r2SCAN run on hexagonal Ho-Co-Ni compound HoCo₄Ni (space group P6̄m2, #187) finished: shear modulus = 49 GPa, Young's modulus = 134 GPa